First-principles data

| Formula | Space group | System | Functional | Remark | Specific surface energy [J/m²] |
|---|---|---|---|---|---|
| delafossite CuLaO2 | No. 166 | (11-20) facet, 3.8 Å film | PET-MAD-S 1.6 (machine-learned potential) | - | 0.77 |
| orthorhombic Si3C | No. 31 | (100) facet, 5.0 Å film | r2SCAN meta-GGA | doubtful: it includes the strain energy of another functional's geometry | 1.45 |
| CoPtSi4 | P4/mmm | (101) surface, 9.6 Å film | DFT (PBE) | - | 1.06 |
| rhombohedral scandium aluminate | No. 161 | (11-20) facet, 10.1 Å film | DFT (PBE) | doubtful: it includes the strain energy of another functional's geometry | 1.37 |